When Ba2Mn2Sb2O (P63/mmc) is calculated with r2SCAN+rVV10, the formation energy from the elements is -1.40 eV per atom. We ran HSEsol on Tl2CdSiTe4 (I-42m) and found that its formation energy from the elements is -0.33 eV per atom. We ran r²SCAN on SrPd3Si2 (Imma) and found that its formation energy from the elements is -0.78 eV per atom. When KLiBeF4 (P31c) is calculated with r²SCAN, the formation energy from the elements is -3.33 eV per atom. When NiPdGe (P4/nmm) is calculated with PBE, the formation energy from the elements is -0.46 eV per atom. When SrPt3B2 (P6/mmm) is calculated with r²SCAN, the formation energy from the elements is -0.54 eV per atom. When NaAcO2 (C2/c) is calculated with r²SCAN, the formation energy from the elements is -2.76 eV per atom. When TlMnTe2 (R3m) is calculated with r²SCAN, the formation energy from the elements is -0.43 eV per atom.